[PBE] SnGeSb4Te8, sheet (remark: doubtful): CBM depth below vacuum = 4.89 eV
[WC] SnTiHf2S8, freestanding sheet: CBM depth below vacuum = 5.80 eV
[r2SCAN] boron nitride (BN), freestanding sheet, uniaxial strain of +2.4% parallel to the shortest primitive vector, no Poisson relaxation: CBM depth below vacuum = 0.82 eV
[WC] BiSbSe3, sheet (remark: doubtful): CBM depth below vacuum = 5.31 eV
[r2SCAN] Pb3ICl5, freestanding sheet (remark: doubtful): CBM depth below vacuum = 3.86 eV
[LDA] Ga4N3Cl3, freestanding sheet, -2% uniaxial strain along the shortest lattice vector (remark: doubtful): CBM depth below vacuum = 4.39 eV
[HSE06] GaCrS2Cl2, freestanding sheet (remark: doubtful): CBM depth below vacuum = 5.33 eV
[MS2] molybdenum ditelluride (MoTe2), freestanding sheet, -1% in-plane biaxial strain: CBM depth below vacuum = 3.71 eV
[r²SCAN+D4] gallium(II) sulfide (GaS), freestanding sheet: CBM depth below vacuum = 3.41 eV
[PBEsol] Pd2TeSeS2, freestanding sheet, +2% in-plane biaxial strain (remark: doubtful): CBM depth below vacuum = 4.44 eV
[r²SCAN+rVV10] Mo3Se5S, sheet, +1.5% biaxial strain in its plane (remark: doubtful): CBM depth below vacuum = 4.39 eV
[PBEsol] GeSb2SeTe3, freestanding sheet (remark: doubtful): CBM depth below vacuum = 4.79 eV